First-principles data

bare Si(111) reconstructed 2×2 with adatoms and rest atoms, surface Si atom (bonded to 2 Si, and to In of the adsorbate; 0.8 Å above the adsorbate-free surface's top heavy atom) beside reacted InMe3 (split into CH3In (on Si) and 2 × CH3 (on Si)), adsorbate coverage of 0.65 per nm² by r2SCAN+rVV10 (remark: the real surface's full reconstruction is left out; other products may be lower) -> length of the shortest silicon–silicon bond 2.48 angstrom, longest Si–Si bond 2.55 angstrom, length of the Si-In bond to the adsorbed species 2.59 angstrom